Calculated properties

| Compound | Case | Theory | Remark | Harmonic vibrational frequency [cm⁻¹] |
|---|---|---|---|---|
| amorphous SiO2 with 4.1 OH per nm² | gain peak (mostly the O-H stretch of hydrogen-bonded OH bonded to Si; the higher in wavenumber of 2 such) in the infrared difference spectrum (after less before, reacting groups only, field normal to the surface, 20 cm-1 line width) of the step O-H* + SiMe3(NEt2) → O-SiMe2(NEt2)* + CH4, 1.5 nm² cell | r2SCAN+rVV10 | such values missed their lab check in r2SCAN+rVV10; one small patch, and a learned potential made the glass; the product may have lower forms | 3471 |